Calculations on gaseous SePh2 (name: diphenylselenium) with ωB97X-D3(BJ) yield a Se Hirshfeld charge of 0.04 e and a Hirshfeld charge on each phenyl ligand of -0.02 e. Calculations on gaseous Se(NEtMe)2⁺ (doublet, cation of: bis(ethylmethylamido)selenium) with ωB97X-D3(BJ) (remark: the ion is at best metastable) yield a Se Hirshfeld charge of 0.42 e, a least positive Hirshfeld charge on one ethylmethylamido ligand of 0.18 e, a most positive Hirshfeld charge on one ethylmethylamido ligand of 0.39 e, an unpaired spin population on selenium from Hirshfeld analysis of 0.38, a lowest Hirshfeld spin population on one ethylmethylamido ligand of 0.06 and a highest Hirshfeld spin population on one ethylmethylamido ligand of 0.57.